Simulation summary

| Crystal | Symmetry | Case | Functional | Remark | Result |
|---|---|---|---|---|---|
| Pt/a-SiO₂/Pt junction with (111)-oriented electrodes | - | Pt atom (bonded to 1 O at 2.17 Å and 8 Pt at 2.63 to 2.93 Å; in the electrode's outer plane) in a stack | PBEsol ΔSCF on r2SCAN geometries | atoms' shifts narrowly missed their lab check; one small model of the interface; the stack has a lower, rebuilt form | EB(Pt 4f) − mean EB(Pt 4f, electrode interior) 0.00 eV; Pt 4f core-level shift in the initial-state approximation, referenced to the mean line inside the electrode -0.09 eV; final-state term of ΔEB(Pt 4f) relative to the mean EB in the electrode interior 0.09 eV |
| α-Al₂O₃ | R3̄c | Pt at an interstitial site (Ptᵢ), charge 0, atom: Pt with 3 O at 1.91 to 2.37 Å and 4 Al at 2.20 to 2.43 Å, part of the defect | HSE06 ΔSCF on r2SCAN geometries | such values missed their lab check, which had only other elements | Pt 4f XPS chemical shift vs. Pt on the Al site (q = +1) -5.22 eV |
| β-Si₃N₄ | - | Pt at an interstitial site (Ptᵢ), charge 0, atom: Pt with 9 N at 2.37 to 2.92 Å and 5 Si at 2.67 to 3.06 Å, part of the defect | HSE06 ΔSCF on r2SCAN geometries | such values missed their lab check, which had only other elements | Pt 4f XPS chemical shift vs. Pt on the Si site (q = 0) -4.90 eV |
| monoclinic HfO2(010) between Pt(111) electrodes | - | Pt atom (bonded to 9 Pt at 2.69 to 3.02 Å and 2 Hf at 3.13 to 3.29 Å; 0.3 Å outside the electrode's outer plane) in a stack | PBEsol ΔSCF on r2SCAN geometries | atoms' shifts narrowly missed their lab check; one small model of the interface | EB(Pt 4f) − mean EB(Pt 4f, electrode interior) -0.19 eV; Pt 4f core-level shift in the initial-state approximation, referenced to the mean line inside the electrode -0.53 eV; final-state term of ΔEB(Pt 4f) relative to the mean EB in the electrode interior 0.34 eV |
| amorphous ZrO2 between Pt(111) electrodes | - | Pt atom (bonded to 9 Pt at 2.75 to 2.85 Å and 1 Zr at 2.77 Å; in the electrode's outer plane) in a stack | r2SCAN ΔSCF | atoms' shifts narrowly missed their lab check; one small model of the interface | EB(Pt 4f) − mean EB(Pt 4f, electrode interior) -0.11 eV |